First-principles data

Calculations on a Ga atom (neighbours O at 1.79, 1.85 and 1.90 Å; nearest metal Ga at 3.00 Å; 1.89 Å from the defect) with the most spin in its sphere at an O vacancy (charge +1; the missing O was bonded to 1 In, 1 Ga and 2 Zn; nearest metals Ga at 1.9 Å, Zn at 2.2 Å, Zn at 2.3 Å, In at 2.4 Å and Zn at 3.3 Å) in a-InGaZnO₄ with HSE06 on r2SCAN geometries (remark: a learned potential made the glass; it may ionize in a larger cell; this form is never the stable one in HSE06) yield a net s spin on the atom (in its PAW sphere) of 0.088 electrons, a net p spin on the atom (in its PAW sphere) of 0.102 electrons and a net d spin on the atom (in its PAW sphere) of 0.011 electrons.